Computed values

formula & symmetry & theory & result \\
\hline
GaScTe2 & R-3m & r2SCAN+rVV10 & electrons per atom (filled shells, Sc 3d) 1.7; band centre from the Fermi level (filled shells, Sc 3d) -3.10 eV; electrons per atom (filled shells, Ga 4s) 1.8; band centre from the Fermi level (filled shells, Ga 4s) -4.93 eV; electrons per atom (filled shells, Ga 4p) 1.3; electrons per atom (filled shells, Te 5s) 1.7 \\
F5Ni3O & P2/m & r2SCAN+U & effective density of valence states at 300 K 2.7e+20 per cm³; distance to the next valence band of its spin 0.07 eV; distance to the valence top of the other spin 0.68 eV \\